Computed values

Formula; Symmetry; Theory; Remark; Result
Cs2SnHgBr6; R-3; vdW-DF; -; electron effective mass 0.24 electron masses
Mn₂Ge; P6₃/mmc, no. 194; PBEsol; -; "lattice constant a 4.110 Å; lattice constant c 4.976 Å; density 8.327 g/cm³; mean distance to the nearest neighbour 2.411 Å"
Cu₂In₂STe₃; C2, no. 5; r²SCAN; -; lowest optical phonon at the zone centre (negative if imaginary) 55.56 cm⁻¹
PdCu₄Sn; F-43m, no. 216; TPSS; doubtful: it includes the strain energy of another functional's geometry; formation energy -0.10 eV per atom